Simulation summary

When rhombohedral PtGeO3 in R-3, No. 148 is calculated with r2SCAN, the formation energy per atom is -1.10 eV per atom. When hexagonal Sc2Co12P7 in P-6, No. 174 is calculated with r2SCAN, the largest local moment is 1.19 μB, the magnetization is 0.30 T, the magnitude of the spin polarization at the Fermi level is 23 % and the energy of the lowest non-ferromagnetic order relative to the ferromagnetic state is 18 meV per magnetic atom. We ran PBEsol on orthorhombic MoCrGe4 in F222, No. 22 and found that its V/N is 14.3 Å³/atom. We ran r²SCAN+U on Ni2FeCrO5 in C2/m and found that its formation energy per atom is -1.65 eV per atom. When hexagonal CaAs in P-62m, No. 189 is calculated with HSE06, the calculated direct band gap is 1.60 eV. We ran r2SCAN on orthorhombic ScGa2N3 in Imm2, No. 44 and found that its formation energy per atom is -0.79 eV per atom. When ZnBeWMoN4 in P3m1 is calculated with r2SCAN, the formation energy per atom is -0.66 eV per atom. When Co18Ni8Sn in Im-3m is calculated with r2SCAN, the ρ_calc is 8.98 g/cc, the signed distance to the hull of all other phases (positive above) is 96 meV atom⁻¹, the atomisation energy per atom is 4.59 eV per atom and the density of states at the Fermi level is 0.91 per eV per atom. When triclinic Cu3RuO5 in P-1, No. 2 is calculated with r2SCAN, the ρ_calc is 6.50 g/cc, the signed distance to the hull of all other phases (positive above) is 60 meV atom⁻¹, the atomisation energy per atom is 4.43 eV per atom and the density of states at the Fermi level is 0.22 per eV per atom. When the (210) cubic TiCo2Be surface in Fm-3m, No. 225 (no spin) is calculated with r2SCAN, the work function Φ is 4.03 eV. We ran HSE06 on triclinic Li5Mg3GeN5 in P1, No. 1 and found that its calculated direct band gap is 3.52 eV. We ran r²SCAN+U on CuMgNi2O4 in C2/m and found that its magnetization M is 0.00 μB/atom. When triclinic CsAg2Fe3F12 in P1, No. 1 is calculated with r2SCAN, the largest local moment is 3.93 μB, the magnetization is 0.00 T and the energy of the lowest non-ferromagnetic order relative to the ferromagnetic state is -80 meV per magnetic atom. We ran r²SCAN+rVV10 on HfSn3O5 in P21/c and found that its V/N is 16.9 Å³/atom. We ran r2SCAN on orthorhombic ZnTa2N4 in Pmn2_1, No. 31 and found that its ρ_calc is 9.82 g/cc and its atomisation energy per atom is 6.16 eV per atom. When rhombohedral MnPdF4 in R-3, No. 148 is calculated with r²SCAN+U, the V/N is 12.3 Å³/atom. We ran r2SCAN on monoclinic YAu3P2 in C2/m, No. 12 and found that its formation energy per atom is -0.62 eV per atom. When triclinic InNb3O6 in P-1, No. 2 is calculated with r2SCAN, the V/N is 13.9 Å³/atom. When CaCdAlAsS2 in R3m is calculated with r²SCAN+rVV10, the ρ_calc is 3.74 g/cc and the atomisation energy per atom is 4.02 eV per atom. When FeTa3N6 in Pnma is calculated with r2SCAN, the V/N is 11.7 Å³/atom. We ran SCAN on monoclinic YNbO4 in P2/c, No. 13 (element: Li) and found that its average binding energy of interstitial Li is 0.73 eV, its mean lithium intercalation potential is 0.73 V and its volumetric swelling on lithium uptake is 14.8 %. When orthorhombic HfIrAl in Pnma, No. 62 is calculated with r2SCAN, the formation energy per atom is -1.03 eV per atom. We ran r2SCAN on tetragonal Hf3GeO8 in I-42m, No. 121 and found that its magnetization M is 0.00 μB/atom. We ran r2SCAN on LiMg7Fe6Te14 in P-3 and found that its ρ_calc is 5.56 g/cc, its signed distance to the hull of all other phases (positive above) is 159 meV atom⁻¹, its atomisation energy per atom is 3.11 eV per atom and its density of states at the Fermi level is 0.39 per eV per atom.